Computed values

When a complex of B-site C and N-site O (C<sub>B</sub>–O<sub>N</sub>) in BN (F-43m, No. 216) (charge +1, spin 1/2, about C3v symmetry, nucleus: B with 4 N at 1.55 to 1.60 Å, 2.57 Å from the atom with the most spin, mean of 6 alike) is calculated with HSE06 (remark: in a test radical the isotropic part was over 25% off the all-electron value), the ¹¹B Fermi contact term A<sub>iso</sub> is 5.73 MHz and the ¹¹B anisotropic hyperfine constant b (A∥ = a + 2b) is 1.39 MHz.